DFT results

monoclinic ZrCa$_2$Si$_4$O$_{12}$ (space group No. 11) by HSE06 => high-frequency dielectric constant ε$_∞$ 2.70, index of refraction 1.64, birefringence Δn 0.008, reflectance in the transparent region below the gap 0.059, electronic polarizability 22.1 Å³ per formula unit; vs observed: ZrCa2Si4O12 (phase not stated): refractive index 1.653 (at 589 nm, least principal value)
monoclinic Ba$_2$Nb$_6$O$_{21}$Te$_2$ (space group No. 12) by HSE06 => high-frequency dielectric constant ε$_∞$ 4.45, index of refraction 2.11, birefringence Δn 0.116, reflectance in the transparent region below the gap 0.127, electronic polarizability 58.5 Å³ per formula unit
Mn2TiSnO6 (space group R3) by r2SCAN+U and HSE06 => high-frequency dielectric constant ε$_∞$ 4.70, ε$_{ion}$ 18.0, index of refraction 2.17, birefringence Δn 0.053, reflectance in the transparent region below the gap 0.136, electronic polarizability 14.8 Å³ per formula unit
NaMg3Al6Si6O18(BO3)3(OH)4 (space group R3m) by HSE06 => high-frequency dielectric constant ε$_∞$ 2.59, index of refraction 1.61, birefringence Δn 0.022, reflectance in the transparent region below the gap 0.054, electronic polarizability 43.7 Å³ per formula unit; vs observed: refractive index 1.65 (dravite, at 589 nm, single value), size of the birefringence 0.018 (dravite tourmaline)
trigonal GaInCaF$_6$ (space group No. 149) by HSE06 => high-frequency dielectric constant ε$_∞$ 2.32, index of refraction 1.52, birefringence Δn 0.006, reflectance in the transparent region below the gap 0.043, electronic polarizability 11.4 Å³ per formula unit
AgI (space group F-43m) by r2SCAN and r2SCAN+rVV10 => high-frequency dielectric constant ε$_∞$ 4.71, ε$_{ion}$ 1.64, index of refraction 2.17, birefringence Δn 0.000, reflectance in the transparent region below the gap 0.136, electronic polarizability 9.14 Å³ per formula unit; vs observed: electronic permittivity 4.9 (zincblende), refractive index 2.22 (sphalerite, at 589 nm); AgI (iodyrite, P63mc): size of the birefringence 0.01 (single crystal, at 589 nm)
tetragonal Al$_2$InAg$_3$Se$_6$ (space group No. 82) by r2SCAN and r2SCAN+rVV10 => high-frequency dielectric constant ε$_∞$ 6.67, ε$_{ion}$ 2.50, index of refraction 2.58, birefringence Δn 0.039, reflectance in the transparent region below the gap 0.195, electronic polarizability 47.5 Å³ per formula unit
tetragonal AlAgSe$_2$ (space group No. 115) by HSE06 => high-frequency dielectric constant ε$_∞$ 5.83, index of refraction 2.41, birefringence Δn 0.090, reflectance in the transparent region below the gap 0.172, electronic polarizability 14.3 Å³ per formula unit; vs observed: AlAgSe2 (chalcopyrite, I-42d): refractive index 2.47
hexagonal Sc$_2$S$_3$O$_9$ (space group No. 176) by r2SCAN => high-frequency dielectric constant ε$_∞$ 2.97, ε$_{ion}$ 4.64, index of refraction 1.72, birefringence Δn 0.085, reflectance in the transparent region below the gap 0.070, electronic polarizability 20.2 Å³ per formula unit
rhombohedral SnSc$_2$NiO$_6$ (space group No. 146) by HSE06 => high-frequency dielectric constant ε$_∞$ 4.10, index of refraction 2.02, birefringence Δn 0.039, reflectance in the transparent region below the gap 0.115, electronic polarizability 13.9 Å³ per formula unit
palmierite-type V$_2$Sr$_3$O$_8$ by r2SCAN (remark: has imaginary modes) => high-frequency dielectric constant ε$_∞$ 3.59, index of refraction 1.89, birefringence Δn 0.012, reflectance in the transparent region below the gap 0.096, electronic polarizability 20.2 Å³ per formula unit, max. polar LO freq. 973 1/cm
monoclinic CuGeTeO$_6$ (space group No. 15) by r2SCAN and HSE06 => high-frequency dielectric constant ε$_∞$ 3.92, ε$_{ion}$ 6.45, index of refraction 1.98, birefringence Δn 0.135, reflectance in the transparent region below the gap 0.108, electronic polarizability 11.5 Å³ per formula unit